Within DFT (r2SCAN), YIn2GaN4 [Pm] (remark: without LO-TO splitting) is found to have a highest phonon wavenumber at q = 0 (without LO–TO splitting) of 644 cm^-1.